Formula; Symmetry; System; Theory; Remark; Result
TlNiGaF6; P312; neutral O interstitial, 27-atom cell; PBEsol; -; "total spin magnetic moment of the cell 6 μ_B; largest local spin magnetic moment μ_spin 1.670 μ_B"
NaNpCO5; Pmn21; -; TASK; -; magnetic moment per atom 0.25 μB per atom
Rb2CaThSe4; P2/m; neutral Th interstitial, 32-atom cell, from the pure elements; r2SCAN+rVV10; doubtful: it includes the strain energy of another functional's geometry; energy of formation 3.23 eV
BaSrTa2O7; Immm; F atom occupying an O lattice site (F_O) (site 4 of 5), 1 of 28 replaced; HSE06; doubtful; "total spin magnetic moment of the cell 0.000 μ_B; largest local spin magnetic moment μ_spin 0.000 μ_B"
HfRh3Ge2; P63/mmc; Ta substituting for Hf, 1 in 6; HSE06; -; near-Fermi-level density of states (DOS, window half-width ≈ 0.4 eV) 0.210 states/eV per atom
Nb2Ge; I4/mcm; neutral Ge vacancy, 24-atom cell; r2SCAN+SOC; -; near-Fermi-level density of states (DOS, window half-width ≈ 0.4 eV) 0.729 states/eV per atom
La8As5P; I-4; K atom occupying a La lattice site (K_La) (9-fold site), 1 of 16 replaced; HSE06; doubtful; energy of substitution 1.43 eV
Sc6ZnIn; P4/mmm; neutral In vacancy (V_In), 32-atom supercell, referenced to the pure elements; r2SCAN; -; energy of formation 4.08 eV